DFT results

Crystal  Symmetry  System  Theory  Remark  Result
In₃Ga₂N₄As  R3m, rhombohedral  +2.25% uniaxial strain along [0001]  LDA  -  electronic DOS in a window of about ±0.2 eV centered on the Fermi energy 0.041 states/eV per atom
TaNb₆Zn  Pm3̄, cubic  -  HSE06  -  electronic DOS in a window of about ±0.2 eV centered on the Fermi energy 0.845 states/eV per atom
Zr₄MoAl₃  I4/mmm, tetragonal  -  LDA  -  electronic DOS in a window of about ±0.2 eV centered on the Fermi energy 0.591 states/eV per atom
Mn2Fe2Ni  I4mm  -  r²SCAN+rVV10  -  electronic DOS in a window of about ±0.2 eV centered on the Fermi energy 0.587 states/eV per atom; spin polarization near the Fermi level -52.15 %; largest single-site spin moment (m_max) 3.853 Bohr magnetons
BaAu2InSn  I-4m2  -  optB86b-vdW  -  electronic DOS in a window of about ±0.2 eV centered on the Fermi energy 0.484 states/eV per atom
YRuCu  Imma, orthorhombic  +2% biaxial strain in the (001) plane, other dimensions held  N12  -  electronic DOS in a window of about ±0.2 eV centered on the Fermi energy 0.705 states/eV per atom
Ga3B2NAs4  R3m  on the lattice of Ga3B2NP4  MS2  -  electronic DOS in a window of about ±0.2 eV centered on the Fermi energy 0.068 states/eV per atom
Sc₂SeTe  P6₃/mmc, hexagonal  -  r²SCAN+rVV10  -  electronic DOS in a window of about ±0.2 eV centered on the Fermi energy 0.563 states/eV per atom
Ta₅Cu  Cmmm, orthorhombic  -  MGGAC  -  electronic DOS in a window of about ±0.2 eV centered on the Fermi energy 0.624 states/eV per atom
Cs₂NaZnF₆  Fm3̄m, cubic  -  r²SCAN+D3(BJ)  doubtful: the average over energy may be far from the value at the Fermi level itself, and can even change the other way  electronic DOS in a window of about ±0.2 eV centered on the Fermi energy 0.898 states/eV per atom
YScAl₆  P6̄m2, hexagonal  -  HISS+SOC  -  electronic DOS in a window of about ±0.2 eV centered on the Fermi energy 0.277 states/eV per atom
HfPd₆Zn  P4/mmm, tetragonal  -0.75% biaxial strain in the (001) plane  PBEsol  -  electronic DOS in a window of about ±0.2 eV centered on the Fermi energy 0.783 states/eV per atom; strain energy Es 0.971 meV/atom; average in-plane stress (σxx + σyy)/2 (tensile > 0) -1.398 GPa
SrCuO₂  Cmcm, orthorhombic  -  HSE12s  -  electronic DOS in a window of about ±0.2 eV centered on the Fermi energy 0.132 states/eV per atom
Ti6CO2  P-31m  -  PBEsol  -  electronic DOS in a window of about ±0.2 eV centered on the Fermi energy 0.825 states/eV per atom; GH 85.02 GPa; VRH-averaged elastic modulus E 223.4 GPa; elastic constant C11 333.1 GPa; elastic constant C12 140.8 GPa; elastic constant C13 126.4 GPa
Hf4NiZn  Cmmm  -  PBEsol  -  electronic DOS in a window of about ±0.2 eV centered on the Fermi energy 0.553 states/eV per atom; GH 54.97 GPa; VRH-averaged elastic modulus E 144.7 GPa; isotropic Poisson ratio (VRH) 0.316; longitudinal sound speed in the polycrystalline material 3.999 km s⁻¹; polycrystalline transverse sound velocity 2.075 km s⁻¹
Co₄PtAl₅  P4/mmm, tetragonal  +1.12% shear strain between [110] and [001]  PBEsol  -  electronic DOS in a window of about ±0.2 eV centered on the Fermi energy 0.350 states/eV per atom; strain energy Es 0.587 meV/atom; shearing stress 1.411 GPa
Ga₂TeS  R3m, rhombohedral  -  r2SCAN  -  electronic DOS in a window of about ±0.2 eV centered on the Fermi energy 0.221 states/eV per atom; ⟨vF⟩ 7.215 10⁵ m/s
InGe  Fd3̄m, cubic  -  TPSS  -  electronic DOS in a window of about ±0.2 eV centered on the Fermi energy 0.520 states/eV per atom
Ca₂IrInN  P4/mmm, tetragonal  -  PBEsol  -  electronic DOS in a window of about ±0.2 eV centered on the Fermi energy 0.489 states/eV per atom
β-cobalt monoaluminide  -  +2.4% shear strain between [110] and [001]  HSE06  -  electronic DOS in a window of about ±0.2 eV centered on the Fermi energy 0.199 states/eV per atom; ⟨vF⟩ 3.574 10⁵ m/s; strain energy Es 3.411 meV/atom; shearing stress 4.112 GPa
Au2Zn3  P-3m1  -  SOGGA  -  electronic DOS in a window of about ±0.2 eV centered on the Fermi energy 0.302 states/eV per atom
Pt₇Cu  Fm3̄m, cubic  -  LAK  doubtful  electronic DOS in a window of about ±0.2 eV centered on the Fermi energy 1.327 states/eV per atom
Y₃Sb₂Se  P3̄m1, trigonal  -  WC  -  electronic DOS in a window of about ±0.2 eV centered on the Fermi energy 0.309 states/eV per atom
Ir₂InSn  P4/mmm, tetragonal  -  BEEF-vdW  -  electronic DOS in a window of about ±0.2 eV centered on the Fermi energy 0.290 states/eV per atom